Calculations on Cl₆NaOs (P4₂/m) with r²SCAN+rVV10 yield an abs(C_Q) for Os of 40.2 MHz and a max. NQR freq. (Os) of 22.0 MHz.
Calculations on Au₂CuTe₄ (C2/m) with DFT-r2SCAN yield an abs(C_Q) for Au of 27.4 MHz and a max. NQR freq. (Au) of 14.2 MHz.